Relaxed structures from a DFT study of an Al dangling bond (backed by three N) near the interface of Si3N4 on the polar faces of Al0.25Ga0.75N

They can include metastable forms and reference structures, such as a clean host or a free molecule. Learned potentials proposed many of the starting structures, and made any amorphous part.

A reaction's end (Al20Ga55H21N146Si50), relaxed in HSE06:
292
Lattice="11.4786 0 0 -0.4415 11.4701 0 -0.3003 -0.2072 23.7841" pbc="T T T"
H 7.306 10.313 0.02
N 10.199 1.201 0.473
N 0.041 6.633 0.531
N 9.172 4.41 0.676
N 6.992 1.98 0.793
N 3.833 2.716 0.828
N 0.752 3.524 0.834
N 6.089 5.025 0.759
N 2.126 8.901 0.845
N 10.566 9.683 0.828
N 4.306 11.077 0.768
N 1.639 0.417 0.95
N 8.307 7.374 0.92
N 5.247 8.043 0.915
N 3.102 5.808 0.952
N 7.474 10.421 1.008
Ga 8.741 2.501 1.249
Ga 10.143 7.86 1.338
Al 9.255 10.969 1.325
Ga 6.542 0.275 1.425
Ga 3.364 0.895 1.438
Al 0.409 1.679 1.358
Ga 5.69 3.19 1.399
Ga 10.952 4.873 1.395
Ga 7.833 5.575 1.443
Ga 1.791 7.052 1.375
Al 0.842 10.191 1.425
Ga 2.582 4.099 1.458
Al 4.764 6.269 1.455
Ga 6.99 8.632 1.55
Ga 3.904 9.33 1.498
N 9.232 10.939 3.237
N 0.363 1.758 3.27
N 8.796 2.517 3.251
N 10.967 4.849 3.305
N 10.107 7.843 3.295
N 0.866 10.078 3.33
N 6.532 0.207 3.37
N 3.499 0.957 3.381
N 5.667 3.323 3.355
N 2.58 4.057 3.401
N 7.829 5.549 3.365
N 4.83 6.33 3.373
N 1.738 7.114 3.369
N 3.903 9.323 3.421
N 6.953 8.615 3.455
Ga 1.692 0.449 3.921
Ga 10.103 1.245 3.944
Ga 7.003 2.015 3.934
Al 3.045 5.831 3.925
Ga 10.552 9.649 3.936
Ga 3.908 2.758 3.99
Ga 0.808 3.523 3.966
Ga 9.207 4.288 3.954
Al 6.092 5.057 3.978
Ga -0.028 6.609 3.995
Ga 8.335 7.343 3.981
Al 5.22 8.08 4.018
Al 2.144 8.855 4
Ga 7.459 10.437 3.976
Ga 4.35 11.145 4.038
N 3.005 5.845 5.85
N 1.702 0.463 5.888
N 10.104 1.231 5.89
N 6.997 1.96 5.904
N 3.903 2.754 5.928
N 0.782 3.547 5.915
N 9.258 4.301 5.9
N 6.114 5.044 5.861
N -0.024 6.56 5.941
N 8.341 7.361 5.915
N 5.199 8.131 5.896
N 2.172 8.853 5.899
N 10.541 9.654 5.884
N 7.432 10.458 5.925
N 4.377 11.131 5.986
Al 6.556 0.215 6.537
Ga 8.773 2.498 6.523
Ga 5.676 3.26 6.538
Ga 2.574 4.052 6.527
Al 10.99 4.802 6.527
Ga 7.881 5.559 6.502
Ga 4.779 6.321 6.52
Al 1.728 7.095 6.496
Ga 10.12 7.875 6.536
Ga 6.984 8.647 6.509
Al 3.901 9.366 6.527
Ga 0.839 10.149 6.55
Ga 3.46 0.968 6.564
Ga 0.392 1.741 6.559
Ga 9.221 10.924 6.552
N 6.548 0.217 8.44
N 10.999 4.79 8.418
N 7.835 5.556 8.436
N 1.733 7.097 8.385
N 3.93 9.331 8.417
N 3.436 1.006 8.522
N 0.431 1.702 8.515
N 8.774 2.501 8.463
N 5.644 3.285 8.495
N 2.62 4.008 8.483
N 4.833 6.318 8.478
N 10.113 7.909 8.474
N 6.955 8.63 8.452
N 0.856 10.194 8.517
N 9.227 10.926 8.501
Ga 9.21 4.311 9.033
Ga -0.032 6.599 9.029
Ga 8.322 7.362 9.019
Al 5.232 8.093 9.032
Ga 10.122 1.246 9.146
Ga 6.998 2 9.097
Al 3.907 2.762 9.104
Al 6.115 5.036 9.052
Ga 3.026 5.813 9.095
Ga 2.159 8.861 9.114
Ga 7.445 10.414 9.089
Ga 4.318 11.138 9.062
Al 1.724 0.463 9.169
Ga 0.849 3.505 9.152
Ga 10.569 9.694 9.185
N 6.136 5.007 10.944
N 8.348 7.384 10.928
N 5.22 8.089 10.922
N 3.916 2.77 11.009
N 9.2 4.318 10.958
N 2.971 5.841 11.043
N -0.014 6.641 10.954
N 4.28 11.05 11.005
N 1.726 0.446 11.08
N 10.11 1.311 11.088
N 7.052 1.98 11.069
N 0.825 3.495 11.129
N 2.182 8.808 11.085
N 7.456 10.414 11.051
N 10.566 9.746 11.198
Ga 10.982 4.854 11.524
Ga 6.486 0.161 11.585
Al 8.81 2.578 11.579
Ga 5.684 3.236 11.625
Ga 7.869 5.623 11.578
Ga 4.786 6.272 11.554
Ga 10.105 7.9 11.599
Ga 6.993 8.604 11.566
Al 3.931 9.267 11.598
Ga 3.492 0.975 11.682
Al 1.673 7.071 11.674
Ga 2.588 4.048 11.783
Ga 0.936 10.139 11.846
Ga 9.169 11.045 11.752
Al 0.412 1.687 11.901
H 3.875 1.167 13.314
N 6.076 -0.032 13.41
N 8.914 2.959 13.391
N 10.787 5.204 13.457
N 8.074 5.782 13.496
N 5.006 6.103 13.456
N 9.991 7.824 13.499
N 6.974 8.284 13.46
N 1.39 7.147 13.554
N 4.051 8.68 13.562
N 5.558 3.146 13.72
N 2.936 4.284 13.665
N 8.987 0.012 13.817
N 1.571 9.816 13.825
H -0.026 4.545 13.875
Si 9.14 4.575 13.929
H 4.261 9.615 13.944
H 6.525 3.384 13.96
Si 8.393 7.419 14.005
Si 5.486 7.61 14.04
Si -0.222 6.84 14.112
H 0.388 2.729 14.201
Si 4.54 4.651 14.204
H 1.377 1.226 14.344
Si 2.385 8.332 14.313
H 9.286 10.986 14.343
Si 5.535 1.324 14.38
Si 6.926 11.188 14.486
Si 8.788 1.729 14.551
N 0.53 3.375 15.02
N 7.203 1.387 15.117
Si 2.15 3.911 15.12
Si 0.863 10.542 15.109
N 1.516 0.807 15.31
N 9.189 4.334 15.599
N 10.664 10.639 15.565
N 3.335 2.724 15.703
N 8.461 7.864 15.718
N 4.643 0.442 15.765
N 10.036 1.847 15.779
N 5.677 7.652 15.757
N 6.579 10.178 15.795
N 4.68 4.824 15.941
N -0.391 6.797 15.87
Si 10.592 3.466 16.024
N 2.786 8.065 16.02
Si -0.213 0.794 16.164
Si 3.063 1.16 16.163
H 9.038 5.129 16.202
N 1.932 5.253 16.256
Si 7.025 8.588 16.29
Si 4.514 3.337 16.827
Si 9.803 7.589 16.75
Si 4.363 7.928 16.751
N 1.312 10.117 16.76
Si 5.27 10.862 16.779
H 6.376 2.033 16.895
Si 0.475 5.749 17.006
Si 3.427 5.39 17.053
Si -0.348 10.21 17.19
Si 2.514 9.181 17.444
N 4.243 9.575 17.388
N 11.049 4.212 17.47
N 5.661 2.341 17.561
H 6.804 6.061 17.695
N 2.55 1.348 17.773
N 10.325 8.915 17.804
N -0.17 0.33 17.864
N 9.395 6.443 17.947
N 4.043 6.699 17.949
N 6.839 0.125 18.033
N 3.479 3.998 18.05
N 7.077 8.771 18.008
H 2.097 0.584 18.245
N 0.595 6.742 18.441
H 8.726 2.148 18.534
Si 7.923 6.001 18.65
Si 7.358 10.362 18.731
Si 2.658 2.73 18.789
Si 10.047 3.896 18.909
Si 5.891 1.284 19.002
N 9.631 2.214 18.988
N 8.345 4.437 19.196
Si 10.561 6.516 19.233
N 2.091 8.855 19.172
Si 10.342 0.695 19.302
N 8.97 10.674 19.354
Si 10.1 9.298 19.501
Si 6.494 8.128 19.57
Si 4.265 6.281 19.67
N 4.969 -0.065 19.803
N 1.293 3.032 19.823
Si 1.595 7.266 19.781
N 10.922 4.979 19.934
N 3.81 2.287 19.959
N 5.412 4.908 20.019
N 2.556 5.864 20.122
N 7.489 6.863 20.103
N 4.885 7.929 20.115
N 6.387 2.49 20.211
N 9.887 7.776 20.176
N 6.633 9.757 20.17
N 2.13 0.322 20.35
Si 7.095 4.06 20.291
N -0.033 9.896 20.442
Si 1.712 10.064 20.425
Si 1.117 4.661 20.468
Si 4.883 3.368 20.6
Si 4.777 9.744 20.649
Si 3.765 0.731 20.652
Si 1.123 1.603 20.907
N 10.983 0.937 21.003
H -0.389 10.706 20.962
Si 8.682 7.373 21.325
H 0.143 8.22 21.347
N 0.691 7.363 21.393
N 3.133 9.892 21.513
Si 7.254 10.093 21.77
N 8.369 0.278 22.021
N 7.341 4.322 22.029
N 0.767 4.829 22.18
N 9.538 6.029 22.212
N 8.191 8.744 22.174
N 5.522 10.151 22.249
H 7.565 0.825 22.345
N 4.06 0.941 22.326
N 4.5 3.641 22.256
Si 9.804 1.255 22.391
N 1.663 2.298 22.391
N 10.104 3.034 22.382
H 5.454 6.133 22.386
Si -0.172 6.239 22.495
Si 8.951 4.404 22.689
Si 5.756 4.745 22.79
Si 4.047 10.83 22.806
Si 3.417 2.413 22.895
Si 0.364 3.35 22.897
H 1.895 8.683 23.61
H 10.219 9.459 23.591
H 7.953 7.331 23.696
H 4.978 7.887 23.68
